First-principles data

- As6 Hf4 Pb1 Sn1 (space group I-42m), +0.8% biaxial strain in the (100) plane: GGA-PBEsol c-axis lattice parameter 16.50 Å, mass per unit volume 10.19 g/cm3, average distance from each atom to its closest neighbor 2.758 Å, shortest Sn–neighbor distance in the first coordination shell 2.697 Å, distance from Sn to its farthest first-shell neighbor 3.006 Å, (100) out-of-plane strain -0.268 %
- YTi2N3 (space group I4/mmm), at 1.5 GPa: rMS-RPBEl N(E) within ~0.2 eV of EF 0.398 states/eV per atom